DFT results

Crystal & Space group & Method & Result \\
\hline
KNdW2O8 & C2/m & DFT-r2SCAN & hole mass (at 12° from the normal to the bc plane) 3.9 m_e; hole mass (along b) 4.5 m_e; hole mass (at 12° from c) 20 m_e \\
C$_{14}$H$_{15}$NO$_2$ & Aea2 & r2SCAN+rVV10 & hole mass (along a) 40 m_e \\
LiCl$_2$ & P-1 & r2SCAN+rVV10 & hole mass (at 6° from the normal to the ac plane) 0.87 m_e; hole mass (at 2° from [101]) 4.6 m_e; hole mass (at 28° from the normal to the bc plane) 23 m_e \\
C$_8$H$_{10}$N$_2$O$_3$ & Cc & r2SCAN+rVV10 & hole mass (at 12° from the normal to the bc plane) 3.0 m_e; hole mass (along b) 11 m_e; hole mass (at 12° from c) 20 m_e \\
SrCuScSe$_2$S & Cmcm & DFT-r2SCAN & hole mass (along a) 0.32 m_e; hole mass (along c) 1.3 m_e; hole mass (along b) 1.3 m_e \\
Tl$_2$CaCoF$_6$ & R-3m & r2SCAN+U & hole mass (in the ab plane) 20 m_e \\
TlHSeO$_4$ & P2$_1$/m & DFT-r2SCAN & hole mass (along a) 1.4 m_e; hole mass (along b) 1.5 m_e; hole mass (normal to the ab plane) 21 m_e \\
Na$_{14}$Zn$_2$S$_9$ & P-3 & DFT-r2SCAN & hole mass (in the ab plane) 5.1 m_e; hole mass (along c) 12 m_e \\
KCoRhF$_6$ & P312 & r2SCAN+U & hole mass (in the ab plane) 29 m_e \\
yellow-phase rubidium lead iodide & - & r2SCAN+rVV10 & hole mass (along c) 1.1 m_e; hole mass (along b) 1.4 m_e; hole mass (along a) 1.5 m_e \\
SrZnCl4 & I41/a & r2SCAN+rVV10 & hole mass (in the ab plane) 2.4 m_e; hole mass (along c) 18 m_e \\
K2SnCl6 & P21/c & r2SCAN+rVV10 & hole mass (at 8° from the normal to the ab plane) 2.3 m_e; hole mass (at 8° from a) 4.2 m_e; hole mass (along b) 4.3 m_e \\
C$_{12}$H$_{12}$N$_2$O$_3$S & P-1 & r2SCAN+rVV10 & hole mass (at 4° from b) 3.1 m_e; hole mass (at 8° from [10−1]) 12 m_e; hole mass (at 17° from [111]) 30 m_e \\
K$_2$HfS$_3$ & Cmcm & r2SCAN+rVV10 & hole mass (along c) 0.47 m_e; hole mass (along b) 0.81 m_e; hole mass (along a) 19 m_e \\
NaBr$_3$ (sodium tribromide) & Pnma & r2SCAN+rVV10 & hole mass (along a) 2.6 m_e; hole mass (along c) 5.2 m_e; hole mass (along b) 5.4 m_e \\
KNaPo & Pnma & r2SCAN+rVV10 & hole mass (along a) 0.63 m_e; hole mass (along c) 1.9 m_e; hole mass (along b) 3.0 m_e \\